{"compound": "α-quartz SiO2(0001) with 9.7 geminal silanols per nm²", "system": "etch step (*O)2Si(OH)2 + HF(g) + H2O(g) → (*O)SiF(OH)2 + *OH + H2O(g) (HF breaking the Si-O back bond, with H2O as the proton's relay), 1.44 nm² cell", "method": "rev-vdW-DF2//r²SCAN+rVV10", "remark": "not checked against measurements", "total binding energy of the two co-adsorbed molecules before reaction (negative if bound) [eV]": -1.00, "ΔEr from isolated reactants to desorbed products [eV]": 0.59, "lowest reaction energy found among the sites, separated reactants to separated products [eV]": -0.18, "ΔE from separated reactants to adsorbed products, prior to desorption [eV]": 0.00}
{"compound": "beta-Si3N4 (0001) surface bearing 6.0 NH2 and 6.0 NH per nm²", "system": "etch step (*N)2(*NH)SiF + H2O(g) + H2O(g) → (*N)2SiF(OH)···*NH2 + H2O(g) (H2O adding across the Si-N back bond (to *NH), with a second H2O as the proton's relay), 1.50 nm² surface cell", "method": "HSE06-D3(BJ)//r²SCAN+rVV10", "remark": "not checked against measurements", "total binding energy of the two co-adsorbed molecules before reaction (negative if bound) [eV]": -0.92, "ΔEr from isolated reactants to desorbed products [eV]": 0.65, "ΔE from separated reactants to adsorbed products, prior to desorption [eV]": 0.20, "desorption energy of the volatile product [eV]": 0.45}
{"compound": "Si(111), with one H on each top Si atom", "system": "etch step (*Si)3SiF + HF(g) + NH3(g) → (*Si)2SiF2 + *SiH + NH3(g) (HF breaking the Si-Si back bond, with NH3 as the proton's relay), 1.15 nm² cell", "method": "HSE06-D3(BJ)//r²SCAN+rVV10", "remark": "not checked against measurements", "total binding energy of the two co-adsorbed molecules before reaction (negative if bound) [eV]": -0.92, "ΔEr from isolated reactants to desorbed products [eV]": -0.42, "ΔE from separated reactants to adsorbed products, prior to desorption [eV]": -0.66, "desorption energy of the volatile product [eV]": 0.24}
{"compound": "Ge(100)-(2×1), with one H on each dimer atom", "system": "etch step (*Ge)2(*GeH)GeH + HF(g) + HF(g) → (*Ge)2(*GeH)GeF + HF(g) + H2(g) (HF replacing H, with a second HF as the proton's relay), 1.28 nm² cell", "method": "HSE06-D3(BJ)//r²SCAN+rVV10 with a ωB97M-V cluster correction", "remark": "not checked against measurements", "total binding energy of the two coadsorbed reactants relative to the free molecules and surface (negative if bound) [eV]": -0.46, "relative energy of the separated products (separated reactants = 0) [eV]": -0.28, "reaction energy before product desorption (relative to isolated reactants) [eV]": -0.85, "energy to remove the two co-adsorbed product molecules to the gas phase [eV]": 0.57}